Calculated properties

tantalum vanadium carbide (Ta3VC2) (P3m1, no. 156) by PET-OMat-S (machine-learned potential) => elastic constant C44 80.38 GPa, Poisson's ratio (Hill average) 0.302, longitudinal speed of sound in a polycrystal 5.344 km/s, transverse speed of sound in a polycrystal 2.846 km/s, elastic Debye temperature 400.3 K
hexagonal lithium peroxide by PET-OMAD-S (machine-learned potential) => elastic constant C44 39.03 GPa, Poisson's ratio (Hill average) 0.215, longitudinal speed of sound in a polycrystal 7.917 km/s, transverse speed of sound in a polycrystal 4.769 km/s, elastic Debye temperature 785.8 K
NbRu2 (I4/mmm) by PET-MAD-S 1.6 (machine-learned potential) => elastic constant C44 40.70 GPa, Poisson's ratio (Hill average) 0.405, longitudinal speed of sound in a polycrystal 5.237 km/s, transverse speed of sound in a polycrystal 2.092 km/s, elastic Debye temperature 285.5 K
B3 beryllium selenide by GGA-PBE => elastic constant C44 65.89 GPa, Poisson's ratio (Hill average) 0.214, longitudinal speed of sound in a polycrystal 5.907 km/s, transverse speed of sound in a polycrystal 3.562 km/s, elastic Debye temperature 452.9 K
ordered Hg0.5Cd0.5Te (P-4m2, no. 115) by PET-OMAD-S (machine-learned potential) => elastic constant C44 17.17 GPa, Poisson's ratio (Hill average) 0.370, longitudinal speed of sound in a polycrystal 2.806 km/s, transverse speed of sound in a polycrystal 1.274 km/s, elastic Debye temperature 131.5 K
CdZnSSe (R3m, no. 160) by PET-OMAD-S (machine-learned potential) => elastic constant C44 19.50 GPa, Poisson's ratio (Hill average) 0.334, longitudinal speed of sound in a polycrystal 4.168 km/s, transverse speed of sound in a polycrystal 2.079 km/s, elastic Debye temperature 242.6 K
HgZnSSe (R3m) by GGA-PBEsol => elastic constant C44 18.60 GPa, Poisson's ratio (Hill average) 0.350, longitudinal speed of sound in a polycrystal 3.614 km/s, transverse speed of sound in a polycrystal 1.735 km/s, elastic Debye temperature 202.1 K
intermetallic IrCuAl4 (I422, no. 97) by PET-OMAD-S (machine-learned potential) => elastic constant C44 20.93 GPa, Poisson's ratio (Hill average) 0.437